DFT results

| Compound | Case | Functional | Remark | Increase in infrared intensity per cell (equivalent single line of the same height) [km/mol] |
|---|---|---|---|---|
| hydroxylated (101) face of α-cristobalite SiO<sub>2</sub> with 4.9 OH nm⁻² present as single silanols | gain peak (mostly the O-H stretch of weakly hydrogen-bonded OH bonded to Hf and Si) in the infrared difference spectrum (after less before, reacting groups only, field normal to the surface, 20 cm-1 line width) of the step O-HfBr3* + NH3 → O-HfBr2(NH2)* + HBr (earlier: HfBr4 binds at O-H and loses Br as HBr), in-plane cell area of 1.6 nm² | r2SCAN+rVV10 | not checked against measurements; the product may have lower forms | 14 |
| Si(001)(2×1)-H | gain peak (mostly the symmetric B-H stretch of BH2 bonded to Ge and Si) in the infrared difference spectrum (after less before, reacting groups only, field normal to the surface, 20 cm-1 line width) of the step BH3(g) + H* → BH2* + H2(g) (at a surface Ge atom next to Si), in-plane cell area of 2.4 nm² | r2SCAN+rVV10 | not checked against measurements; the product may have lower forms | 3.7 |
| AlN(10-10), with one OH on each top Al and one H on each top N | gain peak (mostly the rock of CH3 bonded to N; the lower in wavenumber of 2 such) in the infrared difference spectrum (after less before, reacting groups only, field normal to the surface, 20 cm-1 line width) of the step O-H* + Hf(NMe2)4 → O-Hf(NMe2)3* + HNMe2, 0.9 nm² cell | r2SCAN+rVV10 | not checked against measurements; noisy force constants; the product may have lower forms | 2.0 |